With rev-vdW-DF2, we obtain for the reaction BC* → B* + C* on Ni/Si-terminated NiSi(111) a breaking B-C bond distance at the TS of 2.19 Å, a modulus of the imaginary harmonic frequency of the transition structure on a rigid slab of 171 1/cm, a net charge on the adsorbate at the saddle point (Bader partitioning) of -2.65 e and a ΔZPE‡ (forward) of -0.06 eV.
With rev-vdW-DF2, we obtain for the reaction BC* → B* + C* on Al/Co-terminated CoAl(110) (remark: the saddle has no imaginary mode on a rigid slab) a breaking B-C bond distance at the TS of 2.27 Å and a ΔZPE‡ (forward) of -0.03 eV.
Calculations on the reaction BC* → B* + C* on Si-terminated C54-TiSi2(111) with rev-vdW-DF2 (remark: the saddle has no imaginary mode on a rigid slab; the surface itself rearranges) yield a breaking B-C bond distance at the TS of 2.31 Å, a net charge on the adsorbate at the saddle point (Bader partitioning) of -3.58 e and a ΔZPE‡ (forward) of -0.04 eV.